[DFT-PBEsol] Cd1 Sn1 Te2 (R3̄m), at a pressure of 3 GPa: N(E) within ~0.2 eV of EF = 0.288 states/eV per atom, mean Fermi speed = 7.154 10⁵ m/s
[DFT-PBEsol] Al1 Ga1 N2 (P4/mmm), +1.6% (001) biaxial strain: unit-cell parameter a = 2.974 angstrom, cell length c = 4.087 angstrom, ρ = 5.729 g/cm^3, average nearest-neighbor distance = 2.044 angstrom, minimum first-shell coordination distance d_min of N = 2.044 angstrom, first-shell N bond distance (max.) = 2.103 angstrom
[rev-vdW-DF2] S1 Se6 Te1 Zr4 (P3m1): N(E) within ~0.4 eV of EF = 0.160 states/eV per atom
[DFT-PBE] Be1 Mo1 Ni3 Ta1 (P3̄m1): mean atomic volume = 12.1 A^3/atom
[DFT-PBE] Mg1 O2 Zn1 (Cm): mean atomic volume = 12.3 A^3/atom
[optB86b-vdW] Ni2 Pt1 (Immm), -1% uniaxial deformation along [100]: net magnetic moment μ = 0.55 μB per atom
[LAK] As2 B1 In6 P5 (I4mm): N(E) within ~0.4 eV of EF = 0.304 states/eV per atom
[MACE-MPA-0 (machine-learned potential)] Al1 As1 B2 Sb2 (P3m1): lowest zone-centre optic mode frequency (negative when imaginary) = 66.42 1/cm
[DFT-PBEsol] Mg2 O3 Zn1 (P3̄m1), +1.5% (0001) biaxial strain: lowest zone-centre optic mode frequency (negative when imaginary) = 133.8 1/cm, ε∞ (isotropic average) = 3.769, n∞ (orientational average) = 1.941, ne − no = -0.031
[DFT-PBE] Ge2 La1 Rh2 (I4/mmm): N(E) within ~0.2 eV of EF = 0.529 states/eV per atom
[DFT-HSE06] MnFePtAl (F-43m): net magnetic moment μ = 1.60 μB per atom
[DFT-PBE] Au (Fm-3m), +3% biaxial strain in the (001) plane: ρ = 18.11 g/cm^3, average nearest-neighbor distance = 2.909 angstrom, minimum first-shell coordination distance d_min of Au = 2.909 angstrom, first-shell Au bond distance (max.) = 3.027 angstrom, lattice strain perpendicular to the (001) planes = -5.146 % [observed: unstrained Au (fcc, Fm-3m): density 19.32 g/cm³ (273 K)]
[PET-MAD-S 1.6 (machine-learned potential)] MgZn2O3 (P3m1), +1.5% biaxial strain in the (0001) plane, other dimensions held: lowest zone-centre optic mode frequency (negative when imaginary) = 85.14 1/cm
[DFT-PBE] C2 Hf1 N3 Zr4 (Cm), under biaxial strain of -2.4% in the (001) plane, other dimensions fixed: N(E) within ~0.2 eV of EF = 0.239 states/eV per atom, strain energy per atom = 28.64 meV per atom, mean in-plane normal stress in the tension-positive convention = -16.37 GPa
[DFT-r2SCAN] Co1 Cr2 Ga1 (Fm3̄m) (remark: doubtful: it includes the strain energy of another functional's geometry): formation energy from the elements = 0.08 eV/atom
[DFT-PBEsol] Nb1 Se4 V1 (P2₁/c), magnetic ordering: ferromagnetic: unit-cell parameter a = 6.500 angstrom, b = 6.372 angstrom, cell length c = 6.500 angstrom, ρ = 6.396 g/cm^3, average nearest-neighbor distance = 2.487 angstrom, conventional unit cell angle β = 117.5 °
[DFT-PBE] Al2 Cu1 Ti3 (P2/m): unit-cell parameter a = 4.827 angstrom, b = 2.861 angstrom, cell length c = 6.785 angstrom, ρ = 4.628 g/cm^3, average nearest-neighbor distance = 2.713 angstrom, conventional unit cell angle β = 91.07 °
[MACE-MPA-0 (machine-learned potential)] In1 Li1 Mg6 O8 (P4/mmm), -0.75% (110) biaxial strain: mean atomic volume = 10.0 A^3/atom
[DFT-PBEsol] dialuminum tritelluride (Al₂Te₃), two-dimensional crystal: electron work function = 5.29 eV
[DFT-PBE] As1 Ga4 N2 P1 (P3m1), +1.5% uniaxial deformation along [0001]: mean atomic volume = 16.8 A^3/atom
[rev-vdW-DF2] Bi2 Ge1 S1 Te3 (R3m): formation energy from the elements = -0.22 eV/atom
[DFT-PBE] B2 LaMg, -0.5% (110) biaxial strain: ρ = 4.381 g/cm^3, average nearest-neighbor distance = 3.417 angstrom, minimum first-shell coordination distance d_min of Mg = 3.417 angstrom, first-shell Mg bond distance (max.) = 3.434 angstrom, lattice strain perpendicular to the (110) planes = 0.225 %
[DFT (LDA)] Br2 Cu1 Na1 (P4/mmm): C33 = 88.52 GPa, C44 = 12.12 GPa
[LAK] titanium(IV) oxide (TiO₂) (Pca2₁), at the lattice parameters of HfO₂: calculated energy band gap = 2.39 eV [observed: TiO2 (TiO2(B)): band gap 3.0 eV (n-type)]